First-principles data

trigonal Al6Ga10PSe13S2 (P3m1, no. 156), dopant pair: middle; B3LYP (remark: doubtful: it includes the strain energy of another functional's geometry); interaction energy of the pair (negative for attraction): -0.353 eV
triclinic Ga2Al22Hf9Sc3 (P1, no. 1), dopant pair: middle; DFT-PBEsol (remark: doubtful: the reference from which the result counts may be unsound); interaction energy of the pair (negative for attraction): -0.009 eV
orthorhombic Au4Ca4ZrBa7 (Fmm2, no. 42), dopants on nearby sites; DFT-HSE06 (remark: doubtful: it includes the strain energy of another functional's geometry); interaction energy of the pair (negative for attraction): -0.206 eV
triclinic InSc6YSiN7 (P1, no. 1), two widely spaced dopants; DFT-PBEsol (remark: doubtful: the reference from which the result counts may be unsound); interaction energy of the pair (negative for attraction): -1.975 eV
triclinic Ir4Mo11La (P1, no. 1), dopant pair: middle; r²SCAN+SOC (remark: doubtful: it includes the strain energy of another functional's geometry); interaction energy of the pair (negative for attraction): -1.353 eV
monoclinic MnFe4Si7 (C2/m, no. 12), two widely spaced dopants; PBEsol+SOC (remark: doubtful: it includes the strain energy of another functional's geometry); interaction energy of the pair (negative for attraction): -0.245 eV
monoclinic Cd15Mg6Sb2Te19 (Cm, no. 8), dopants on nearby sites; DFT (LDA) (remark: doubtful: it includes the strain energy of another functional's geometry); interaction energy of the pair (negative for attraction): -0.548 eV
orthorhombic CoAl7Pd4 (Amm2, no. 38), dopant pair: middle; MACE-MPA-0 (machine-learned potential); interaction energy of the pair (negative for attraction): 0.019 eV
monoclinic AlNb7B6 (C2, no. 5), dopant pair: middle; r²SCAN+D3(BJ) (remark: doubtful: it includes the strain energy of another functional's geometry); interaction energy of the pair (negative for attraction): -0.618 eV
Sr3Sn12P2Se13 (P1), far pair; DFT-PBEsol (remark: doubtful: the reference from which the result counts may be unsound); interaction energy of the pair (negative for attraction): -0.072 eV
monoclinic CaSr4B3PN5 (Pm, no. 6), dopant pair: middle; DFT-r2SCAN (remark: doubtful: the cells may differ in a second way, such as a distortion that only some of them made, so their differences needn't come from the stated change); interaction energy of the pair (negative for attraction): -1.299 eV
Be2Cd5GaSe8 (I222), far pair; DFT-HSE06 (remark: doubtful: it includes the strain energy of another functional's geometry); interaction energy of the pair (negative for attraction): -0.603 eV
monoclinic Ga3In9SbSe11 (Cm, no. 8), dopants on nearby sites; MACE-MPA-0+D3(BJ) (machine-learned potential); interaction energy of the pair (negative for attraction): -0.076 eV
tetragonal FeIn7P8 (P-4m2, no. 115), two widely spaced dopants; DFT-r2SCAN (remark: doubtful: the cells may be in different spin or electronic states, so their differences needn't come from the stated change); interaction energy of the pair (negative for attraction): 0.048 eV
trigonal Pt2Nb2S7Br (P3m1, no. 156), dopant pair: middle; rev-vdW-DF2; interaction energy of the pair (negative for attraction): 0.926 eV
Ca9Ag18Cd2Ga16 (Cm), middle pair; r²SCAN+SOC (remark: doubtful: it includes the strain energy of another functional's geometry); interaction energy of the pair (negative for attraction): 0.032 eV
triclinic Ag2Rb4As2SeS7 (P1, no. 1), dopants on nearby sites; DFT-PBEsol; interaction energy of the pair (negative for attraction): -0.033 eV
triclinic Bi2Hg13Se9Te6 (P1, no. 1), two widely spaced dopants; DFT (LDA) (remark: doubtful: it includes the strain energy of another functional's geometry); interaction energy of the pair (negative for attraction): 0.068 eV
monoclinic Rh2AuIr13 (Cm, no. 8), dopants on nearby sites; DFT-r2SCAN (remark: doubtful); interaction energy of the pair (negative for attraction): -0.154 eV
monoclinic Sn2Zn3MgSO7 (Cm, no. 8), dopants on nearby sites; PBEsol+D3(BJ) (remark: doubtful: it includes the strain energy of another functional's geometry); interaction energy of the pair (negative for attraction): 0.086 eV
Ca3Mn6S2I16 (C2/m), close pair; DFT (LDA) (remark: doubtful: it includes the strain energy of another functional's geometry); interaction energy of the pair (negative for attraction): -0.468 eV
ZnTa2SO5 (Amm2), close pair; r²SCAN+SOC; interaction energy of the pair (negative for attraction): -0.885 eV
Ti4Al7Ge (C2), far pair; PET-OMAD-S (machine-learned potential); interaction energy of the pair (negative for attraction): 0.080 eV
BaRh4SO7 (Cm), middle pair; PET-OMat-S (machine-learned potential) (remark: doubtful: the cells may differ in a second way, such as a distortion that only some of them made, so their differences needn't come from the stated change); interaction energy of the pair (negative for attraction): 0.095 eV